First-principles data

[DFT (PBEsol)] bcc Fe [Im-3m]: DOS near EF (about ±0.2 eV) = 0.949 states/eV per atom, Fermi-surface average of vF = 4.151 10⁵ m/s, DOS spin polarization near EF = 44.62 %, Voigt–Reuss–Hill shear modulus = 101.2 GPa, VRH Young's modulus = 262.4 GPa, C11 = 315.0 GPa; vs experiment: shear modulus = 82 GPa (polycrystal, electrolytic), Young's modulus = 197 GPa (bcc), C11 = 237 GPa (α, single crystal)
[PET-OMAD-S (machine-learned potential)] Li₃AsO₄ [Pmn2₁], +1.5% biaxial strain in the (001) plane: volume per atom = 10.8 Å³ per atom
[DFT (PBEsol)] BaSrHfTiO₆ [Pmm2]: volume per atom = 13.2 Å³ per atom
[PBE+U] CsK2Ni2O4 [Cmcm]: formation energy from the elements = -1.28 eV atom⁻¹